Computed values

Ba₂NiB₂O₆ (C2/m, monoclinic) by AM05 => net magnetic moment μ 0.18 μB/atom
Pd₂Al (Pnma, orthorhombic) by PET-OMat-S (machine-learned potential) => V/N 14.7 Å^3/atom